DFT results

formula & case & functional & remark & result \\
\hline
atomic H adsorbed on Mo(110) precovered with 14.3 O per nm² & 1.12 nm² cell & rev-vdW-DF2 & the layer rearranges into a higher form than its reference, and a lower one may exist; an adsorbed atom has sunk below the surface; the search may have missed a lower arrangement of the layer & net Bader charge of the adsorbate -0.51 e; work function change upon adsorption, ΔΦ -0.51 eV; maximum harmonic vibrational wavenumber of the adsorbate 1751 cm^-1 \\
SiClF adsorbed on the silicon-terminated (021) face of the C49 polymorph of TiSi$_{2}$ (a axis shortest, b axis longest) & - & rev-vdW-DF2 & - & net Bader charge of the adsorbate -0.15 e; work function change upon adsorption at one adsorbate per 1.36 nm² 0.19 eV; maximum harmonic vibrational wavenumber of the adsorbate 807 cm^-1 \\
CCN adsorption on Ni-terminated δ-Ni$_{2}$Si(100), axes ordered b < a < c & - & rev-vdW-DF2 & - & net Bader charge of the adsorbate -1.21 e; work function change upon adsorption at one adsorbate per 1.05 nm² 0.48 eV; maximum harmonic vibrational wavenumber of the adsorbate 1886 cm^-1 \\
Ta(CH$_{3}$OH)(NH)* on the N-terminated ε-TaN(10-11) surface & - & rev-vdW-DF2 & - & net Bader charge of the adsorbate -0.12 e; work function change upon adsorption at one adsorbate per 1.12 nm² -0.97 eV; maximum harmonic vibrational wavenumber of the adsorbate 3333 cm^-1 \\